Calculated properties

HgBiAs (space group R3m), on the lattice of HgSbAs by PBEsol+D3 => density of states within about 0.2 eV of the Fermi energy 0.363 states/eV per atom, average Fermi velocity 8.001 10⁵ m/s
AlB2-type B2Zr (space group P6/mmm), +6.75% shear strain between [11-20] and [1-100] by HSE06 => density of states within about 0.2 eV of the Fermi energy 0.082 states/eV per atom, E(ε) − E(0) 40.67 meV atom⁻¹, σ_shear 18.87 GPa
CaZnPN (space group P4/nmm) by HSE03 => density of states within about 0.2 eV of the Fermi energy 0.108 states/eV per atom
GeIrTi (space group P-6m2) by optB88-vdW => density of states within about 0.2 eV of the Fermi energy 0.694 states/eV per atom, average Fermi velocity 4.085 10⁵ m/s
NbPd (space group Pmma), on the lattice of VPd by LDA => density of states within about 0.2 eV of the Fermi energy 0.741 states/eV per atom, average Fermi velocity 4.601 10⁵ m/s
AuYZr2 (space group P4mm), on the lattice of YZr2Ni by PBEsol => density of states within about 0.2 eV of the Fermi energy 0.919 states/eV per atom, average Fermi velocity 2.978 10⁵ m/s, direction-averaged Drude plasma frequency 4.015 eV, Drude plasma frequency for light polarized in the basal plane 4.168 eV, Drude plasma energy ħω_p along the c axis 3.690 eV, orientation-averaged ρλ product 12.28 10⁻¹⁶ Ω m²
Ni3Zn (space group Pm-3m), on the lattice of Ni3Al by LDA (VWN) => density of states within about 0.2 eV of the Fermi energy 1.202 states/eV per atom, average Fermi velocity 2.229 10⁵ m/s, spin polarization around the Fermi energy -29.27 %, maximum spin magnetic moment on a single atom 0.380 Bohr magnetons
In4AsBi3 (space group P-43m), on the lattice of Ga4AsBi3 by PBEsol => density of states within about 0.2 eV of the Fermi energy 0.036 states/eV per atom